Simulation summary

Formula; Symmetry; Method; Calculated band gap [eV]
antifluorite Li2Te; Fm-3m; GW (G0W0@PBE); 3.7